Q: What does HSE06@PBE give for a sheet of claudetite (As2O3) (P21/c) (2 layers)?
A: The electron affinity is 1.74 eV.

Task: estimate the HSE06@PBE result for the SnPbSTe(11-20) surface (R3m, #160) (8.8 Å thick film).
Answer: ionization potential 4.86 eV